Simulation summary

SrCuSn (No. 129) was studied in LDA, where its density of states within about 0.2 eV of the Fermi level equals 0.492 states/eV per atom.

Within r²SCAN, WSi3C4 (No. 38) (-4.5% (001) biaxial strain) is found to have a density of states within about 0.2 eV of the Fermi level of 0.174 states/eV per atom, an energy relative to the unstrained cell of 57.04 meV/atom and a mean in-plane stress, positive in tension of -19.35 GPa.

ordered Sn0.25Ge0.5Si0.25O2 (No. 10) was studied in GGA-PBEsol, where its calculated band gap equals 1.7 eV.

Within GGA-PBEsol, LuRu2RhB2 (Cmmm) is found to have a density of states within about 0.2 eV of the Fermi level of 0.528 states/eV per atom, a shear modulus (Hill average) of 120.3 GPa, a Young's modulus (Hill average) of 309.9 GPa, a Drude plasma energy (mean over directions) of 4.183 eV, a resistivity times mean free path, ρλ (mean over directions) of 12.52 10⁻¹⁶ Ω m² and a Poisson's ratio (Hill average) of 0.287.

Zr2VMo3N6 (No. 149) was studied in optB86b-vdW, where its volume equals 10 Å³/atom.

Within r²SCAN, Ti2PdSi2 (No. 71) is found to have a formation energy of -0.8 eV/atom.

VW (No. 11) was studied in GGA-PBEsol, where its resistivity at 300 K equals 8 μΩ cm.

Within PET-OMat-S (machine-learned potential), Cd3MnSe4 (R3m) (remark: not the ground state) is found to have a formation energy of -0.6 eV/atom.